According to SevenNet-0+D3(BJ) (machine-learned potential), a neutral Ga vacancy (site 1 of 3) in In5Ga3Se8 (Pm) (32-atom cell, from the pure elements) has a defect formation energy of 1.53 eV.
According to GAM, monoclinic ordered Ga0.75Al0.125In0.125As0.75Sb0.25 (Pm) has a formation enthalpy of -0.16 eV/atom.